{"compound": "Mo₄N₅", "space_group": "P6₃mc, No. 186", "method": "r²SCAN", "crystallographic density Dx [g cm⁻³]": 8.52, "energy relative to competing phases [meV atom⁻¹]": 146, "crystal binding energy relative to isolated atoms [eV/atom]": 5.60, "density of states at the Fermi level [per eV per atom]": 0.39}
{"compound": "La₅Si₄", "space_group": "P4₁2₁2, No. 92", "observed": "density 5.372 g/cm³ (X-ray)", "method": "PBEsol", "crystallographic density Dx [g cm⁻³]": 5.54, "energy relative to competing phases [meV atom⁻¹]": 22, "density of states at the Fermi level [per eV per atom]": 1.03}
{"compound": "Cs₂Se₂", "space_group": "Pbam, No. 55", "method": "r2SCAN+rVV10", "crystallographic density Dx [g cm⁻³]": 4.75, "energy relative to competing phases [meV atom⁻¹]": -47, "crystal binding energy relative to isolated atoms [eV/atom]": 2.92}
{"compound": "Ba₃Pd₈Hg", "space_group": "R3m, No. 160", "method": "r²SCAN", "crystallographic density Dx [g cm⁻³]": 9.66, "energy relative to competing phases [meV atom⁻¹]": -15, "crystal binding energy relative to isolated atoms [eV/atom]": 3.85, "density of states at the Fermi level [per eV per atom]": 0.25}
{"compound": "Sc₂₃SbTe₁₂S₂₄", "space_group": "Pmm2, No. 25", "method": "HSEsol", "crystallographic density Dx [g cm⁻³]": 3.89}
{"compound": "BaGa₂Te₄", "space_group": "Fddd, No. 70", "method": "r2SCAN+rVV10", "crystallographic density Dx [g cm⁻³]": 5.30, "energy relative to competing phases [meV atom⁻¹]": 9, "crystal binding energy relative to isolated atoms [eV/atom]": 3.54}
{"compound": "KIr₃O₆", "space_group": "P3̄1m, No. 162", "method": "r²SCAN", "crystallographic density Dx [g cm⁻³]": 7.31, "energy relative to competing phases [meV atom⁻¹]": 112, "crystal binding energy relative to isolated atoms [eV/atom]": 4.86, "density of states at the Fermi level [per eV per atom]": 0.70}
{"compound": "BaTh2W6Si6C3", "space_group": "P4/mmm", "method": "r²SCAN", "crystallographic density Dx [g cm⁻³]": 10.65, "energy relative to competing phases [meV atom⁻¹]": 50, "crystal binding energy relative to isolated atoms [eV/atom]": 6.60, "density of states at the Fermi level [per eV per atom]": 0.36}
{"compound": "HfNi₆Si₄", "space_group": "P6̄m2, No. 187", "method": "r²SCAN", "crystallographic density Dx [g cm⁻³]": 8.12, "energy relative to competing phases [meV atom⁻¹]": -3, "crystal binding energy relative to isolated atoms [eV/atom]": 5.46, "density of states at the Fermi level [per eV per atom]": 0.67}
{"compound": "HfNi₄Pt", "space_group": "F4̄3m, No. 216", "method": "r²SCAN", "crystallographic density Dx [g cm⁻³]": 13.40, "energy relative to competing phases [meV atom⁻¹]": -20, "crystal binding energy relative to isolated atoms [eV/atom]": 5.63, "density of states at the Fermi level [per eV per atom]": 0.63}
{"compound": "SrMgO₂", "space_group": "Pnma, No. 62", "method": "r²SCAN", "crystallographic density Dx [g cm⁻³]": 4.52, "energy relative to competing phases [meV atom⁻¹]": 87, "crystal binding energy relative to isolated atoms [eV/atom]": 5.18}
{"compound": "LaZr5N8", "space_group": "P21/m", "method": "r²SCAN", "crystallographic density Dx [g cm⁻³]": 6.60, "energy relative to competing phases [meV atom⁻¹]": 166, "crystal binding energy relative to isolated atoms [eV/atom]": 6.66, "density of states at the Fermi level [per eV per atom]": 0.20}